Calculated properties

Q: What does transition-state theory on RPBE//r2SCAN+rVV10 give for the reaction O-SiMe2Cl* + NH3 → O-SiMe2(NH2)* + HCl (co-reactant's ligand exchange; following O-H* + SiMe2Cl2 → O-SiMe2Cl* + HCl; the grafted Si is bonded to one O of the surface) on α-cristobalite SiO2(101) surface with 4.9 single silanol groups/nm² (1.63 nm² cell) (remark: r2SCAN+rVV10 missed its lab check on barriers; a higher saddle may lie on the way)?
A: The log10 k for the surface reaction of the adsorbed reactant (k in s⁻¹, 300 °C) is 2.3 and the log10 k for the surface reaction of the adsorbed reactant (k in s⁻¹, 400 °C) is 3.6.

Q: What does r2SCAN+rVV10 on rev-vdW-DF2 geometries give for an ordered monolayer of the phosphonic acid C18H39O3P (R-PO(OH)2 → RPO3* + H2, R = octadecyl) on bare Ru(0001) surface (remark: not checked against measurements; a small difference, which magnifies errors)?
A: The differential reaction energy per molecule from 3.17 to 3.97 molecules/nm² (negative = favorable) is -4.2 eV and the differential reaction energy per molecule from 3.97 to 4.54 molecules/nm² (negative = favorable) is -4.0 eV.

Q: What does RPBE//rev-vdW-DF2 give for the reaction Ta(CH3)3Cl2* + H* → Ta(CH3)2Cl2* + CH4* on Si-terminated TaSi2(10-12) precovered with 13.8 H per nm² (1.53 nm² cell) (remark: the surface itself rearranges; the layer rearranges into a higher form than its reference, and a lower one may exist)?
A: The barrier height from the separately adsorbed reactants is 1.76 eV.

Task: estimate the rev-vdW-DF2 result for the reaction Ir(C2H4)2(Cp)* → Ir(C2H4)(Cp)* + C2H4* on Ir(211) precovered with 7.7 O per nm² (1.82 nm² cell) (remark: this method missed its lab check on clean surfaces' barriers).
Answer: intrinsic activation energy of the surface step, from the adsorbed reactant 0.89 eV and transition-state level on the energy profile, with the gas-phase reactant as zero -1.07 eV